Computed values

Within optB88-vdW//r2SCAN+rVV10, the reaction Hf(MeCp)2Me(OMe) → Hf(MeCp)2(OMe)* + Me* (Hf(MeCp)2Me(OMe) = methoxo(methyl)bis(methylcyclopentadienyl)hafnium) at a full inhibitor layer of acetic acid (bound by AcOH → C2H3O2* + ½ H2; 7.4 per nm²) on pristine W(110) (surface cell area 1.48 nm²) (remark: not checked against measurements; from a constrained structure, not a true saddle; its electronic state is in doubt) is found to have an activation barrier from the adsorbed state of 7.12 eV.
The etch step (*N)Si(OH)3 + H2O(g) → *NH + Si(OH)4(g) (H2O breaking the last Si-N back bond; once the site has reacted with 2 H2O) on a-Si3N4 (NH2 areal density = 4.3 nm⁻², NH areal density = 4.3 nm⁻²) (at the Si atom initially coordinated to three O at 1.62, 1.64 and 1.64 Å and one N at 1.75 Å, breaking the 1.75 Å bond, 1.16 nm² supercell) was studied in r2SCAN+rVV10 (remark: this method missed its lab check on barriers; its edge-sharing tetrahedra may be unusually reactive; one patch of a glass that a learned potential made; one site of one small amorphous model; the surface is metastable, as it has a lower form), where its activation energy from the adsorbed state equals 1.57 eV, its relative TS energy (separated reactants = 0) equals 1.06 eV and its activation energy of the reverse reaction starting from the adsorbed products equals 2.21 eV.
The etch step CHF3(g) → CHF2 (on 1 Au) + F (on 2 Au) (CHF3 breaking its C-F bond) on pristine Au(111) surface (1.16 nm² supercell) was studied in rev-vdW-DF2//r2SCAN+rVV10 (remark: not checked against measurements; a structure isn't fully relaxed), where its activation energy from the adsorbed state equals 2.54 eV, its transition-state energy vs. reactants at infinite separation equals 2.40 eV, its barrier height for the reverse reaction equals 0.95 eV and its overall activation barrier (maximum energy increase from any state to a subsequent one) equals 2.54 eV.
Within rev-vdW-DF2//r2SCAN+rVV10, the reaction OH* + CF3C2H4SH → C3H4F3S* + H2O on a-SiO2 slab with 4.1 surface OH per nm² (surface cell area 1.45 nm²) (remark: r2SCAN+rVV10 missed its lab check on barriers; an unconfirmed saddle; one patch of a glass that a learned potential made; the slab has a lower form) is found to have an activation barrier from the adsorbed state of 1.39 eV and an ETS − E(separated reactants) of 0.71 eV.
The etch step (*Si)2(*SiH)SiBr + HF(g) → (*Si)2SiBrF + *SiH2 (HF breaking the Si-Si dimer bond) on silicon (100) surface in the 2×1 reconstruction with one hydrogen atom at each end of every dimer (cell area 1.18 nm²) was studied in HSE06-D3(BJ)//r2SCAN+rVV10 (remark: r2SCAN+rVV10 missed its lab check on barriers), where its activation energy from the adsorbed state equals 1.85 eV, its relative TS energy (separated reactants = 0) equals 1.56 eV and its backward barrier equals 2.59 eV.
The reaction RuO4 → RuO3* + O* on pristine Pt(111) (surface cell area 1.07 nm²) was studied in optB88-vdW//r2SCAN+rVV10 (remark: r2SCAN+rVV10 missed its lab check on barriers; a structure isn't fully relaxed; its electronic state is in doubt), where its activation barrier from the adsorbed state equals 0.67 eV and its ETS − E(separated reactants) equals -1.14 eV.
The reaction C3H7Cl2Si* + H2 → C3H8Cl2Si + H* at a full inhibitor layer of trichloro(propyl)silane (bound by Si(nPr)Cl3 + H* → SiC3H7Cl2* + HCl; 2.7 per nm²) on a-Al2O3 slab with 7.2 surface OH per nm² (surface cell area 1.11 nm²) was studied in rev-vdW-DF2//r2SCAN+rVV10 (remark: r2SCAN+rVV10 missed its lab check on layers' densities and losses; a higher saddle may lie on the way; one patch of a glass that a learned potential made; other bonds change too; the slab has a lower form), where its activation barrier from the adsorbed state equals 2.10 eV and its ETS − E(separated reactants) equals 1.98 eV.
The reaction Ru(dmbd)(CO)3 → C9H9O3Ru* + H* (by C-H scission; Ru(dmbd)(CO)3 = tricarbonyl(2,3-dimethylbutadiene)ruthenium) on pristine Co(0001) (surface cell area 0.84 nm²) was studied in optB88-vdW//r2SCAN+rVV10 (remark: r2SCAN+rVV10 missed its lab check on barriers; crowded by its periodic images), where its activation barrier from the adsorbed state equals 0.56 eV and its ETS − E(separated reactants) equals -1.86 eV.
The reaction O-H* + Si(nPr)(OMe)3 → O-Si(nPr)(OMe)2* + MeOH (first ligand exchange) on hydroxylated monoclinic HfO2(-111) with 2.3 terminal and 2.3 bridging OH/nm² (1.31 nm² supercell) was studied in rev-vdW-DF2//r2SCAN+rVV10 (remark: r2SCAN+rVV10 missed its lab check on barriers; a lower path may exist), where its activation energy from the adsorbed state equals 0.68 eV, its saddle-point energy relative to the separated reactants equals -1.07 eV, its reverse reaction barrier relative to the adsorbed product state equals 1.25 eV and its ΔE‡_overall, largest rise from any state to a subsequent one, desorption step included equals 1.04 eV.
The reaction H2(g) + F* → H* + HF(g) (exchange with a surface group; the two bonds swap partners) at a surface Ge atom on fluorine-covered germanium (111) surface (1.25 nm² supercell) was studied in rev-vdW-DF2//r2SCAN+rVV10 (remark: not checked against measurements), where its activation energy from the adsorbed state equals 1.52 eV and its saddle-point energy relative to the separated reactants equals 1.48 eV.
The reaction Ru(dmbd)(CO)3 → Ru(CO)3* + dmbd* (Ru(dmbd)(CO)3 = tricarbonyl(2,3-dimethylbutadiene)ruthenium) on clean (100) surface of TiN (surface cell area 1.16 nm²) was studied in optB88-vdW//r2SCAN+rVV10 (remark: r2SCAN+rVV10 missed its lab check on barriers; from a constrained structure, not a true saddle), where its activation barrier from the adsorbed state equals 0.60 eV and its ETS − E(separated reactants) equals -0.92 eV.
Within rev-vdW-DF2//r2SCAN+rVV10, the reaction HfCp(NMe2)3 → Hf(C5H5)(NMe2)2* + NMe2* (HfCp(NMe2)3 = (cyclopentadienyl)tris(dimethylamido)hafnium) on pristine Mo(110) (surface cell area 1.12 nm²) (remark: r2SCAN+rVV10 missed its lab check on barriers; crowded by its periodic images) is found to have an activation barrier from the adsorbed state of 0.56 eV and an ETS − E(separated reactants) of -2.34 eV.
The etch step CH3F(g) → CH3 (on 1 O) + F (on 1 Ti) (CH3F breaking its C-F bond) on bare anatase TiO2(001) (1.28 nm² supercell) was studied in r2SCAN+rVV10 (remark: not checked against measurements; a higher saddle may lie on the way; the saddle covers only a later part of the step), where its activation energy from the adsorbed state equals 1.24 eV and its transition-state energy vs. reactants at infinite separation equals 0.53 eV.
The etch step (*Ge)(*GeH)(*Si)SiH + H(g) → (*Ge)(*GeH)SiH2 + *Si• (H• breaking the Si-Si back bond) on hydrogen-passivated Si0.5Ge0.5(100)-2×1 surface with a single H bonded to every dimer atom (at a site with one Si that starts bonded to H at 1.49, Si at 2.36, Ge at 2.40 and Ge at 2.45 Å, whose 2.36 Å bond breaks, 1.22 nm² cell) was studied in r2SCAN+rVV10 (remark: this method missed its lab check on barriers; no saddle was found; one random arrangement of the alloy; semilocal DFT tends to lower or remove radicals' barriers), where its energy barrier measured from the path's initial state equals 0.00 eV.